According to DFT-PBEsol, TiSnSe2Te2 in #12 (fixed HfSnSe2Te2 cell) has a density of states within about 0.2 eV of the Fermi energy of 0.503 states/eV per atom.
According to DFT-PBEsol, Nb3NiMo4 in #123 has a density of states within about 0.2 eV of the Fermi energy of 0.782 states/eV per atom, a shear modulus (VRH average) of 84.45 GPa, a VRH Young's modulus of 226.2 GPa, an elastic stiffness coefficient c11 of 376.3 GPa, an elastic stiffness coefficient c12 of 162.9 GPa and an elastic stiffness coefficient c13 of 162.5 GPa.
At the rVV10 level, VTaCSe2 in #156 (under biaxial strain of +1.5% in the (11-20) plane) shows a density of states within about 0.2 eV of the Fermi energy of 0.255 states/eV per atom, an elastic strain energy of 3.671 meV per atom and a mean biaxial stress (tension positive) of 2.245 GPa.
According to DFT-PBEsol, BaCo2Si2 in #139 has a density of states within about 0.2 eV of the Fermi energy of 0.368 states/eV per atom, a shear modulus (VRH average) of 51.33 GPa, a VRH Young's modulus of 126.2 GPa, an elastic stiffness coefficient c11 of 164.2 GPa, an elastic stiffness coefficient c12 of 60.61 GPa and an elastic stiffness coefficient c13 of 54.27 GPa.
According to DFT-PBEsol, ScPtZn in #189 has a density of states within about 0.2 eV of the Fermi energy of 0.752 states/eV per atom.
According to hybrid DFT (HSE06), TiPd2Cd in #123 has a density of states within about 0.2 eV of the Fermi energy of 0.516 states/eV per atom and an average electron speed at the Fermi level of 4.859 10⁵ m/s.
According to vdW-DF3-opt1, Rh in #166 has a density of states within about 0.2 eV of the Fermi energy of 1.527 states/eV per atom and an average electron speed at the Fermi level of 4.011 10⁵ m/s.
At the WC level, TiMoPtNi in #47 shows a density of states within about 0.2 eV of the Fermi energy of 0.810 states/eV per atom and an average electron speed at the Fermi level of 3.808 10⁵ m/s.
At the optB88-vdW level, CaLaNi2Si4 in Amm2 (at 6 GPa) shows a density of states within about 0.2 eV of the Fermi energy of 0.413 states/eV per atom.
At the DFT-PBEsol level, VNi in #11 (-0.8% uniaxial deformation along [010]) shows a density of states within about 0.2 eV of the Fermi energy of 1.219 states/eV per atom, an average electron speed at the Fermi level of 2.496 10⁵ m/s, an elastic strain energy of 0.703 meV per atom and an axial stress under uniaxial loading (tensile positive) of -2.546 GPa.
According to DFT-PBEsol, Sc4GeSe2P in #10 has a density of states within about 0.2 eV of the Fermi energy of 0.272 states/eV per atom, a shear modulus (VRH average) of 57.82 GPa, a VRH Young's modulus of 142.7 GPa, a Voigt-Reuss-Hill Poisson ratio ν_VRH of 0.234, a polycrystalline longitudinal sound velocity of 5.948 km s⁻¹ and an isotropic aggregate VS of 3.506 km s⁻¹.
At the HSEsol level, SnGe in P63mc shows a density of states within about 0.2 eV of the Fermi energy of 0.009 states/eV per atom.
At the BEEF-vdW level, Y2C electride in #166 (under biaxial strain of -0.8% in the (0001) plane) shows a density of states within about 0.2 eV of the Fermi energy of 0.885 states/eV per atom, an average electron speed at the Fermi level of 2.191 10⁵ m/s, an elastic strain energy of 1.730 meV per atom and a mean biaxial stress (tension positive) of -1.500 GPa.
According to hybrid DFT (HSE06), Mg3Sc2Rh in P4/mmm (remark: doubtful) has a density of states within about 0.2 eV of the Fermi energy of 0.367 states/eV per atom.
According to r²SCAN+rVV10, CuNb2S5O in #1 has a density of states within about 0.2 eV of the Fermi energy of 0.260 states/eV per atom.
According to DFT (LDA), TiNiC in #189 has a density of states within about 0.2 eV of the Fermi energy of 0.400 states/eV per atom.
At the HISS level, Ti2VSi3 in Amm2 (at 12 GPa) shows a density of states within about 0.2 eV of the Fermi energy of 0.250 states/eV per atom.
According to HSE06+D3(BJ), Pt3Te5Se in #146 (remark: doubtful) has a density of states within about 0.2 eV of the Fermi energy of 0.282 states/eV per atom.
At the DFT-PBEsol level, Pd3Te2 in R32 shows a density of states within about 0.2 eV of the Fermi energy of 0.322 states/eV per atom, a direction-averaged Drude plasma frequency of 3.755 eV, an ab-plane unscreened plasma frequency of 3.714 eV, an intraband plasma energy for polarisation parallel to the c axis of 3.835 eV, a direction-averaged ρλ of 21.69 10⁻¹⁶ Ω m² and an in-plane ρλ product of 21.80 10⁻¹⁶ Ω m².
At the hybrid DFT (HSE06) level, AgRu2 in #194 shows a density of states within about 0.2 eV of the Fermi energy of 0.659 states/eV per atom.
At the DFT (r2SCAN) level, NbAl in P4/nmm shows a density of states within about 0.2 eV of the Fermi energy of 0.712 states/eV per atom, an average electron speed at the Fermi level of 4.074 10⁵ m/s, a direction-averaged Drude plasma frequency of 4.698 eV, an ab-plane unscreened plasma frequency of 4.941 eV, an intraband plasma energy for polarisation parallel to the c axis of 4.171 eV and a direction-averaged ρλ of 10.25 10⁻¹⁶ Ω m².
At the DFT-PBEsol level, ScZr2ZnN in #123 shows a density of states within about 0.2 eV of the Fermi energy of 0.457 states/eV per atom, a shear modulus (VRH average) of 92.04 GPa, a VRH Young's modulus of 226.8 GPa, an elastic stiffness coefficient c11 of 310.5 GPa, an elastic stiffness coefficient c12 of 74.88 GPa and an elastic stiffness coefficient c13 of 61.33 GPa.
According to DFT (LDA), WFe5 in #189 (fixed WNi5 cell) has a density of states within about 0.2 eV of the Fermi energy of 1.260 states/eV per atom, a largest on-site spin moment of 0.003 μ_B and a spin polarization around the Fermi energy of -0.10 %.
According to DFT-PBEsol, CoSi in #62 (+1% uniaxial deformation along [010]) has a density of states within about 0.2 eV of the Fermi energy of 0.591 states/eV per atom, an elastic strain energy of 0.270 meV per atom and an axial stress under uniaxial loading (tensile positive) of 0.930 GPa.
At the HSE12 level, RuCuAl in P-3m1 shows a density of states within about 0.2 eV of the Fermi energy of 0.391 states/eV per atom.
According to DFT (LDA), Li2CuSn in #216 has a density of states within about 0.2 eV of the Fermi energy of 0.255 states/eV per atom and an average electron speed at the Fermi level of 10.04 10⁵ m/s.
At the DFT (LDA) level, SrAl in #63 shows a density of states within about 0.2 eV of the Fermi energy of 0.977 states/eV per atom and an average electron speed at the Fermi level of 2.954 10⁵ m/s.
According to DFT (LDA), CdSn2ZnTe4 in #12 has a density of states within about 0.2 eV of the Fermi energy of 0.285 states/eV per atom.
According to AM05, Mn2RhIn in F-43m (remark: not the ground state) has a density of states within about 0.2 eV of the Fermi energy of 1.017 states/eV per atom, an average electron speed at the Fermi level of 2.235 10⁵ m/s, a spin polarization around the Fermi energy of -51.39 % and a largest on-site spin moment of 3.473 μ_B.
At the hybrid DFT (HSE06) level, BaPdSi3 in #107 shows a density of states within about 0.2 eV of the Fermi energy of 0.317 states/eV per atom.
According to v2-sregTM, Y2Co2Cu in #71 has a density of states within about 0.2 eV of the Fermi energy of 0.799 states/eV per atom, a spin polarization around the Fermi energy of -9.14 % and a largest on-site spin moment of 0.455 μ_B.
According to DFT (r2SCAN), In2Al in I4/mcm has a density of states within about 0.2 eV of the Fermi energy of 0.396 states/eV per atom, a direction-averaged Drude plasma frequency of 8.924 eV, an ab-plane unscreened plasma frequency of 9.002 eV, an intraband plasma energy for polarisation parallel to the c axis of 8.766 eV, a direction-averaged ρλ of 8.572 10⁻¹⁶ Ω m² and an in-plane ρλ product of 8.431 10⁻¹⁶ Ω m².